DFT results

r²SCAN molecular dynamics gives the recoil ejection of TiF from the surface of clean TiN(100) surface after addition of 2.8 F/nm² (TiF recoiling as a unit along the outward normal, bound to the surface by 5 Ti–N bonds, its Ti initially 1.82 Å below the uppermost atom, 0.71 nm² supercell at 0 K) (remark: not checked against measurements) an outward kinetic energy left to the TiF once it has escaped (estimated after a recoil of 8.526 eV) of 0.05 eV, an outward kinetic energy left to the TiF once it has escaped (estimated after a recoil of 8.995 eV) of 0.46 eV and an outward kinetic energy left to the TiF once it has escaped (estimated after a recoil of 11.86 eV) of 3.30 eV.